DFT results

Calculations on a freestanding HfO2 membrane with (011) faces and 8 cation layers, derived from the polar oIII polymorph (Pca2_1) (polarization axis c, +3% applied biaxial strain, adsorbate-free, faces identified by their as-cleaved polarity) with r²SCAN+rVV10 (remark: not checked against measurements; the film left that phase as it relaxed, and what it became depends on the search) yield an effective coordination number in cation layer 7 (counted from the polarization's positive face) of 6.2 and an effective coordination number in cation layer 8 (counted from the polarization's positive face) of 5.4.

Calculations on a freestanding ZrO2 membrane with (011) faces and 8 cation layers, derived from the polar oIII polymorph (Pca2_1) (polar c axis, OH⁻ groups added to the positive face and H⁺ ions to the negative face, 2 of each per 38 Å² surface cell) with r²SCAN+rVV10 (remark: not checked against measurements) yield an effective coordination number in cation layer 7 (counted from the polarization's positive face) of 6.4 and an effective coordination number in cation layer 8 (counted from the polarization's positive face) of 4.9.

Calculations on a free-standing (101) film of 8 cation layers cut from polar orthorhombic (Pca21) Hf0.5Zr0.5O2 (polar axis c, Hf and Zr in alternate planes, at -3% biaxial strain, with 1 × (OH⁻ added on the positive face and H⁺ added on the negative face) per 35 Å² cell) with r²SCAN+rVV10 (remark: not checked against measurements) yield an effective coordination number in cation layer 7 (counted from the polarization's positive face) of 6.4 and an effective coordination number in cation layer 8 (counted from the polarization's positive face) of 5.1.

With r²SCAN+rVV10, we obtain for a free-standing (110) film of 16 cation layers cut from zinc blende (F-43m) AlN (pristine surface, indexed using lattice parameters 4.4, 4.4 and 4.4 Å) (remark: not checked against measurements) an effective coordination number in cation layer 7 (counted from the surface, mean of both faces) of 4.0 and an effective coordination number in cation layer 8 (counted from the surface, mean of both faces) of 4.0.